Simulation summary

We ran DFT (PBE) on the Co1 Ru1 Ta1 Ti1 (110) surface (space group P4mm) (6.5 Å thick) and found that its mean distance to the nearest neighbour is 2.584 Å, its distance between the film's outermost nuclei is 4.431 Å and its shortest distance between two atoms is 2.449 Å.
When GeSi3C3Sn (space group Pm) is calculated with r2SCAN meta-GGA, the mean distance from Ge to its 4 nearest neighbours is 2.292 Å.
When a Se_P center (next to 6 Os and 3 Zr) in Os1 P1 Zr1 (space group P31m) (substitution level 1/9) is calculated with LAK (remark: doubtful: the average over energy may be far from the value at the Fermi level itself, and can even change the other way), the density of states within about 0.4 eV of the Fermi level is 0.411 states/eV per atom.
When a (001) thin film of Al1 Au1 (~12 Å thick, outermost Al replaced by Sn) is calculated with DFT (PBEsol), the work function is 4.32 eV.
When a neutral Mo_i center in α-MoCl3 (32 atoms/cell) is calculated with HSE06@PBE (remark: doubtful), the calculated widest gap near the Fermi level is 0.930 eV.
We ran MACE-MPA-0+D3(BJ) (machine-learned potential) on O4 Sb1 Y1 (space group P2/c) and found that its volume is 12.8 Å³/atom.
We ran r2SCAN meta-GGA on ordered Ga0.375Al0.625Sb0.25As0.75 (space group Cm) and found that its mean distance from Sb to its 4 nearest neighbours is 2.614 Å and its mean distance from As to its 4 nearest neighbours is 2.477 Å.
When the (100) surface of BaSi (space group Cmcm) (9.9 Å film) is calculated with r²SCAN+SOC, the work function is 2.75 eV.
When the B8 Cr1 Fe1 (110) surface (space group P2/m) (5.0 Å thick) is calculated with DFT (PBE) (remark: doubtful), the surface energy is 1.93 J/m2.
We ran DFT (PBEsol) on an In_Hf center (site 2 of 2) in ordered Hf0.75Zr0.25O2 (space group Pmm2) (substitution level 1/6) (remark: doubtful: the moment doesn't fit the electron count, so bands are partly filled on this k-mesh) and found that its net spin moment of the cell is 0.845 μB and its largest spin moment on one atom is 0.114 μB.
We ran PBE0@PBE on the ordered AlAs0.5Sb0.5 (11-20) surface (space group P3m1) (4.2 Å thick) and found that its ionization energy is 6.20 eV.
When a neutral Ta_Mo center (site 1 of 2) in Mo2 S8 Ta1 W1 (space group Pmm2) (24 atoms/cell) is calculated with PBE+D3(BJ), the mean outward shift of the defect site's first shell of neighbours is 0.028 Å and the largest shift of a host atom is 0.030 Å.
When Ge1 Pd1 Pt1 Si1 (space group Pmc21) is calculated with MACE-MPA-0 (machine-learned potential), the energy of formation is -0.54 eV/atom.
We ran DFT-LDA on ordered WAsI0.5Br0.5 (space group Pm) and found that its calculated band gap is 0.00 eV.
When ordered HfSnS2.5SeTe0.5 (space group P1) is calculated with DFT (PBE), the calculated band gap is 0.00 eV.
We ran DFT (PBEsol) on the hexagonal diamond Sn (0001) surface (space group P63/mmc) (d_slab = 11.3 Å, hydrogen termination) and found that its surface energy relative to the bulk and H2 molecules is 0.386 J/m².